## clean Si(111)-(2×2) adatom reconstruction, reaction SiCl4(g) → SiCl3* + Cl* (dissociative adsorption; SiCl3 goes to the Si rest atom and Cl to the Si adatom) at an adatom and the nearest rest atom (bare Si and bare Si), 1.54 nm² supercell
r2SCAN+rVV10 results
change in the cell's outward dipole (with the products adsorbed, from the surface before the step): -0.19 e Å

## polar orthorhombic (Pca21) HfO2 with La on 12.5% of the cation sites and compensating vacancies on 3.12% of the O sites, with the dopants filling adjacent cation planes in turn, normal to the polar phase's b axis, stress-free, Hf28La4O62 cell, single domain, axis 1 the long one and 3 along the polarization as counted from fluorite
DFT (LDA) results
remark: not checked against measurements
elastic constant C11: 336 GPa
elastic constant C22: 363 GPa
elastic constant C33: 357 GPa
elastic constant C23: 130 GPa
elastic constant C13: 147 GPa
elastic constant C12: 159 GPa

## CO/α-cristobalite SiO$_{2}$(101) with 4.9 OCH$_{3}$ nm⁻², coverage 0.61 per nm², reacted: C2H3O (with CH3 from the surface, on O)
HSE06-D3//r2SCAN+rVV10 results
remark: not checked against measurements; other products may be lower
reactive adsorption energy from the gas (negative if exothermic): -1.55 eV

## Ce-substituted Pca2₁ Hf$_{0.5}$Zr$_{0.5}$O$_{2}$, 6.25% of cation sites, biaxially strained (+3%) (001) film, single Hf$_{15}$Zr$_{15}$Ce$_{2}$O$_{64}$ SQS, coherent polarization reversal, O-crossing path through Pbcm (cation planes traversed)
r2SCAN+rVV10 results
remark: this method missed its lab check; real films switch at far lower fields
intrinsic coercive field from the path's steepest slope (forward): 14.4 MV/cm
intrinsic coercive field from the path's steepest slope (backward): 14.4 MV/cm